Calculated properties

PtBe (P4/mmm, #123) by PBEsol → intrinsic (phonon-limited) resistivity along the easy transport direction at 300 K 4.91 micro-ohm cm, maximum-to-minimum directional resistivity ratio 1.24, ρph(77 K) from Ziman's resistivity formula 0.93 micro-ohm cm, phonon-limited temperature coefficient of resistivity α (300 K) 0.39 % per K, Drude scattering time τ at 300 K 17.4 fs, ħω_p (PBEsol) 7.06 eV
Pd3HgTlPb (P-6m2, #187) by r²SCAN → intrinsic (phonon-limited) resistivity along the easy transport direction at 300 K 8.41 micro-ohm cm, maximum-to-minimum directional resistivity ratio 4.86, phonon-limited resistivity at 77 K from the Ziman formula (r2SCAN) 3.91 micro-ohm cm, r2SCAN phonon-limited TCR at 300 K 0.342 % per K, Drude mean free time of electrons at 300 K from the r2SCAN functional 9.5 fs, unscreened plasma frequency ωp from the r²SCAN functional 5.36 eV
BaCuGe (P63/mmc) by r²SCAN → intrinsic (phonon-limited) resistivity along the easy transport direction at 300 K 22.49 micro-ohm cm, maximum-to-minimum directional resistivity ratio 5.02, phonon-limited resistivity at 77 K from the Ziman formula (r2SCAN) 5.88 micro-ohm cm, r2SCAN phonon-limited TCR at 300 K 0.349 % per K, Drude mean free time of electrons at 300 K from the r2SCAN functional 8.2 fs, unscreened plasma frequency ωp from the r²SCAN functional 4.41 eV
BaMg2Ag4Si2 (P4/mmm, #123) by PBEsol → intrinsic (phonon-limited) resistivity along the easy transport direction at 300 K 14.79 micro-ohm cm, maximum-to-minimum directional resistivity ratio 1.15, ρph(77 K) from Ziman's resistivity formula 2.64 micro-ohm cm, phonon-limited temperature coefficient of resistivity α (300 K) 0.363 % per K, Drude scattering time τ at 300 K 13.3 fs, ħω_p (PBEsol) 4.87 eV
ThAuSi (P-6m2, #187) by PBEsol → intrinsic (phonon-limited) resistivity along the easy transport direction at 300 K 78.22 micro-ohm cm, maximum-to-minimum directional resistivity ratio 1.28, ρph(77 K) from Ziman's resistivity formula 19.39 micro-ohm cm, phonon-limited temperature coefficient of resistivity α (300 K) 0.35 % per K, Drude scattering time τ at 300 K 4.2 fs, ħω_p (PBEsol) 3.56 eV
KAlGe (P4/nmm) by PBEsol → intrinsic (phonon-limited) resistivity along the easy transport direction at 300 K 58.56 micro-ohm cm, maximum-to-minimum directional resistivity ratio 157.34, ρph(77 K) from Ziman's resistivity formula 15.40 micro-ohm cm, phonon-limited temperature coefficient of resistivity α (300 K) 0.36 % per K, Drude scattering time τ at 300 K 11.6 fs, ħω_p (PBEsol) 2.20 eV
SrSnAs (P4/nmm, #129) by r²SCAN → intrinsic (phonon-limited) resistivity along the easy transport direction at 300 K 43.39 micro-ohm cm, maximum-to-minimum directional resistivity ratio 4.25, phonon-limited resistivity at 77 K from the Ziman formula (r2SCAN) 13.13 micro-ohm cm, r2SCAN phonon-limited TCR at 300 K 0.34 % per K, Drude mean free time of electrons at 300 K from the r2SCAN functional 5.2 fs, unscreened plasma frequency ωp from the r²SCAN functional 4.00 eV
CaNbN2 (R-3m, #166) by PBEsol → intrinsic (phonon-limited) resistivity along the easy transport direction at 300 K 57.42 micro-ohm cm, maximum-to-minimum directional resistivity ratio 1.60, ρph(77 K) from Ziman's resistivity formula 9.00 micro-ohm cm, phonon-limited temperature coefficient of resistivity α (300 K) 0.40 % per K, Drude scattering time τ at 300 K 2.9 fs, ħω_p (PBEsol) 5.05 eV
NaLaGe4 (P-3m1, #164) by PBEsol → intrinsic (phonon-limited) resistivity along the easy transport direction at 300 K 40.24 micro-ohm cm, maximum-to-minimum directional resistivity ratio 4.13, ρph(77 K) from Ziman's resistivity formula 9.32 micro-ohm cm, phonon-limited temperature coefficient of resistivity α (300 K) 0.36 % per K, Drude scattering time τ at 300 K 33.5 fs, ħω_p (PBEsol) 1.65 eV
YSiH (Cmcm) by PBEsol → intrinsic (phonon-limited) resistivity along the easy transport direction at 300 K 10.58 micro-ohm cm, maximum-to-minimum directional resistivity ratio 2.55, ρph(77 K) from Ziman's resistivity formula 1.83 micro-ohm cm, phonon-limited temperature coefficient of resistivity α (300 K) 0.444 % per K, Drude scattering time τ at 300 K 24.9 fs, ħω_p (PBEsol) 3.49 eV
ThSbAs (P4/nmm, #129) by PBEsol → intrinsic (phonon-limited) resistivity along the easy transport direction at 300 K 12.50 micro-ohm cm, maximum-to-minimum directional resistivity ratio 1.84, ρ(300 K) for 8 nm × 8 nm wire 38.7 micro-ohm cm
shandite Ni3Pb2S2 by PBEsol → intrinsic (phonon-limited) resistivity along the easy transport direction at 300 K 86.24 micro-ohm cm, maximum-to-minimum directional resistivity ratio 1.15, ρph(77 K) from Ziman's resistivity formula 18.21 micro-ohm cm, phonon-limited temperature coefficient of resistivity α (300 K) 0.36 % per K, Drude scattering time τ at 300 K 13.4 fs, ħω_p (PBEsol) 1.97 eV